formula & symmetry & system & method & remark & result & expt. \\
\hline
GeSi3 & P3m1 & -2% biaxial strain in the (10-10) plane & LDA & - & cell volume per atom 19.7 A^3/atom & - \\
HfRu$_{2}$NiSi$_{4}$ (hafnium ruthenium nickel silicide) & Pm & +1% strain along [001], no Poisson relaxation & r2SCAN & - & calculated band-gap energy 0.00 eV & - \\
ScGaAl2O6 & R3 & - & SevenNet-l3i5 (machine-learned potential) & without LO-TO splitting & highest phonon wavenumber at q = 0 (without LO–TO splitting) 685 cm⁻¹ & - \\
tetragonal ZrO$_{2}$ & - & +1% strain along [001], no Poisson relaxation & PW91 & - & calculated band-gap energy 3.93 eV & unstrained ZrO2 (tetragonal, P42/nmc): band gap 5.8 eV \\
HfSiO$_{4}$ & P$\bar{4}$m2 & - & AM05 & - & E$_{f}$ -2.68 eV atom⁻¹ & HfSiO4 (hafnon (zircon structure), I41/amd): formation enthalpy -2050.6 kJ/mol, or -3.5422 eV/atom (298 K, drop solution calorimetry) \\
MnFeCoNi9 & P4mm & - & PET-OMat-S (machine-learned potential) & - & lowest optical phonon frequency at Γ (imaginary shown as negative) 110.7 cm⁻¹ & - \\
Sn$_{2}$TiS$_{5}$Se & P3m1 & - & HSEsol & doubtful: the step to a band edge, which was taken from another method's bands, may not hold here & calculated band-gap energy 0.67 eV & - \\
MoAl2 & Fm-3m & - & r2SCAN & doubtful & cell volume per atom 18.8 A^3/atom & - \\